DFT results

hybrid DFT (HSE06) predicts that HgZn₄S₅ (space group I4̄) has a calculated band gap of 2.58 eV.
DFT (r2SCAN) gives Mg₂ZnBeTe₄ (space group I4̄) a density of 4.47 g/cm³, an energy above competing phases of 28 meV/atom and a cohesive energy of 2.98 eV/atom.
DFT (r2SCAN) predicts that CaGa₄ (space group C2/m) has a formation energy of -0.42 eV per atom.
DFT (r2SCAN) predicts that NaCu₂Ta₄O₁₂ (space group Pmmn) has a shear modulus of 108 GPa and a Young's modulus of 274 GPa.
DFT (r2SCAN) gives Sc₂WO₆ (space group Pbcn) a magnetic moment of 0.00 μB per atom.
DFT (r2SCAN) predicts that La₂WO₆ (space group Ccce) has a magnetic moment of 0.00 μB per atom.
DFT (r2SCAN) gives the (100) surface of CoSbSe (space group P213) an adsorption energy of whole H2 in r2SCAN of -0.47 eV.
r2SCAN+rVV10 gives Gd₃Sc₂Al₃O₁₂ (space group Ia3̄d) a shear modulus of 91 GPa and a Young's modulus of 232 GPa.
r2SCAN+rVV10 gives RaSrSi2N4 (space group P21/c) a bulk modulus of 106 GPa.
DFT (r2SCAN) predicts that the BaSc₃S₄(011̄8) surface (space group R3̄m) has a work function of 2.23 eV.
DFT (r2SCAN) predicts that the (100) surface of LiZnTi4O8 (space group F-43m) has a work function of 2.53 eV.
DFT (r2SCAN) gives Co2Pt3Ga (space group Cmmm) a density of 15.45 g/cm³, an energy above competing phases of 35 meV/atom, a cohesive energy of 5.18 eV/atom and a states at Fermi level of 0.54 per eV per atom.
hybrid DFT (HSE06) predicts that Mg₁₅CdO₁₆ (space group Im3̄m) has a formation energy of -2.66 eV per atom.
r2SCAN+rVV10 gives CsCuHfTe₃ (space group Cmcm) (elements: metals) (remark: another defect is cheaper) an energy of the cheapest swap of two unlike atoms of 1.68 eV.
DFT (r2SCAN) gives LiZr₆Zn₇ (space group R3̄) a volume of 17.9 Å³ per atom.
r2SCAN+rVV10 gives CsHf₃ZrN₅ (space group Pm) a formation energy of -1.73 eV per atom.
hybrid DFT (HSE06) gives CaHf₇O₁₅ (space group P1) a calculated band gap of 5.84 eV.
DFT (r2SCAN) gives the (0001) surface of TaGe2 (space group P6222) a work function of 4.43 eV.
DFT (r2SCAN) predicts that the PtCu₇(311) surface (space group Fm3̄m) has a surface energy of 1.89 J/m².
DFT (r2SCAN) gives Mg2CoNi3 (space group P63/mmc) a largest atomic moment of 1.82 μB, a magnetisation of 0.39 T, a size of the spin polarisation at Fermi level of 39 % and a lead of parallel spins over the best other order of 31 meV per magnetic atom.
r2SCAN+U+rVV10 predicts that the Cu₃O₄(100) surface (space group C2/m) has a surface energy of 0.46 J/m².
DFT (r2SCAN) gives MgZnBe₂Se₄ (space group Pmn2₁) a magnetic moment of 0.00 μB per atom.
DFT (r2SCAN) predicts that the NdTaO₄(001) surface (space group P2₁/c) has a surface energy of 1.13 J/m².
r2SCAN+U+rVV10 gives NiMo3F20 (space group P-1) a density of 3.84 g/cm³ and an energy above competing phases of 57 meV/atom.
r2SCAN+rVV10 gives VIO5 (space group P21) a formation energy of -1.37 eV per atom.
DFT (r2SCAN) predicts that the WMo₂C₂O₂(0001) surface (space group R3̄m) has a surface energy of 0.04 J/m².
r2SCAN+rVV10 gives Na₃C₂₆(BH₄)₂ (space group P3) a magnetic moment of 0.00 μB per atom.
DFT (r2SCAN) predicts that the W₂Ni₉Pt(001) surface (space group I4/mmm) (slab: large) has an adsorption energy of H2O by r2SCAN of -0.60 eV, an adsorption energy of NH3 by r2SCAN of -1.03 eV and an adsorption energy of H2O less that of NH3 by r2SCAN of 0.43 eV.
DFT (r2SCAN) gives W₃CrNi₄B₄ (space group Pmn2₁) a shear modulus of 169 GPa and a Young's modulus of 428 GPa.
DD-r2SCANH with spin-orbit coupling predicts that Sn₂(AsO₄)(PO₄)(OH)₂·2H₂O (space group P1) has an excess of the least direct gap over the band gap by DD-r2SCANH of 0.01 eV.
DFT (r2SCAN) gives the Ir₄Ga₈B(102) surface (space group I4₁/acd) (remark: on (102), next to Ir) an energy of H2's fragments side by side in r2SCAN of -0.78 eV.
r2SCAN+rVV10 gives RbLa₄InTe₄ (space group P2/m) a shear modulus of 21 GPa and a Young's modulus of 53 GPa.